Calculated properties

S7 Te1 Zr4 [Cm, No. 8] by vdW-DF-cx (remark: doubtful) => DOS within ~0.4 eV of E_F 0.195 states/eV per atom
Mo4Cr5 [I4/mmm] by SevenNet-0 (machine-learned potential) (remark: without LO-TO splitting) => highest optical phonon frequency at Γ 256 cm-1
zinc-blende InP [F-43m, No. 216], Sr_In, site fraction 1/16 by DFT-HSE06 => calculated widest gap in the density of states around E_F 1.307 eV, calculated gap between the highest occupied and lowest unoccupied levels 0.000 eV [experimental value: undoped InP (zincblende, F-43m): band gap 1.34 eV (300 K, direct)]
Ge7 S2 Se2 Te3 [Cm, No. 8] by DFT-r2SCAN => a-axis lattice constant 7.703 Å, lattice constant b 4.009 Å, unit cell dimension c 22.99 Å
Ir1 Sc1 Ti1, (001)-oriented film, roughly 8 angstroms thick, using the ordered phase's crystallographic axes, outermost scandium atoms replaced by yttrium by DFT-HSE06 (remark: doubtful) => electron work function 2.9 eV
Ba3 Ge2 O9 Si1 [R-3m, No. 166] by SevenNet-0 (machine-learned potential) => C44 45.27 GPa, highest zone-center phonon frequency of the computed cell 677.3 cm-1, enthalpy of mixing ΔH_mix from the R-3m end members BaSiO3 and BaGeO3 -16.11 meV/atom, ν_VRH 0.273, longitudinal sound velocity v_l (polycrystalline) 5.668 km/s, transverse sound velocity v_t of the polycrystalline aggregate 3.168 km/s
Al1 Ga5 Mg6 [Immm, No. 71] by MACE-MPA-0 (machine-learned potential) => lowest optical phonon frequency at Γ (imaginary shown as negative) 55.80 cm-1
Cu1 In1 [P63/mmc, No. 194] by HSE12s (remark: doubtful) => DOS within ~0.4 eV of E_F 0.341 states/eV per atom
AgCd2InS4 [Cm], Bi substituting for S (next to 1 Ag, 1 Cd and 2 In), 1 in 16 by r2SCAN+SOC (remark: doubtful: it includes the strain energy of another functional's geometry) => ΔE_sub 2.2 eV
Hf5VRu4 [P4/mmm], (110) surface, 9.1 Å film by HISS => total magnetic moment per atom 0.1 μ_B/atom
La2SeF2Cl2 [R-3m] by rVV10 => formation enthalpy -3.2 eV/atom
Co2 Si2 W1(100) slab [I4/mmm, No. 139], 7.0 Å thick film by r2SCAN+rVV10 => DOS within ~0.2 eV of E_F 0.720 states/eV per atom
Cu4 In4 S1 Se7 [Imm2, No. 44] by DFT-HSE06 => calculated energy band gap 0.8 eV
Co1 Ni3 Sn2 Y4 [Cm, No. 8] by DFT-HSE06 (remark: doubtful: it includes the strain energy of another functional's geometry) => formation enthalpy -0.5 eV/atom
Ge4 Mo1 Si4 Ti2 W1 [C222, No. 21] by DFT-r2SCAN => incompressibility 155 GPa
Al1 Cu5 Ni2 [Pbam, No. 55], V_Cu^0 (site 3 of 3), 32-atom supercell, elemental reference states by DFT-r2SCAN => defect formation energy 1.3 eV
Mo4 Ta1 Ti1 [Cmmm, No. 65] by DFT-PBEsol => average volume per atom 16 Å³/atom
Cr1 Lu1 O4(110) slab [I41/amd, No. 141], 4.9 Å thick film by DFT-HSE06 => total magnetic moment per atom 0.2 μ_B/atom
perovskite SrFeO3, P_O, site fraction 1/24 by DFT-PBEsol => DOS within ~0.4 eV of E_F 0.337 states/eV per atom, M_tot per cell 26.56 μB, largest local spin magnetic moment μ_spin 3.134 μB
CrAsSe [Pca21], neutral As interstitial, 24-atom cell, from the pure elements by DFT-HSE06 (remark: doubtful: it includes the strain energy of another functional's geometry) => defect formation energy 4.6 eV
ScSbSe2Te [Cm], sheet, 2 layers by HSE06+D3(BJ) => calculated E_g^dir 0.858 eV
YScO3 [Pnma], Re substituting for Sc, 1 in 8 by N12 (remark: doubtful: it includes the strain energy of another functional's geometry) => ΔE_sub 7.7 eV
Ag3 Pt1 [P-6m2, No. 187] by PET-MAD-S 1.6 (machine-learned potential) => formation enthalpy 0.0 eV/atom
delafossite CuGaO2 [R-3m, No. 166], P_Ga, 25% P-doped by DFT-r2SCAN => a-axis lattice constant 3.037 Å, unit cell dimension c 17.41 Å, mean dopant-site bond length (CN = 6) 2.148 Å, volumetric strain based on volume per atom 6.795 %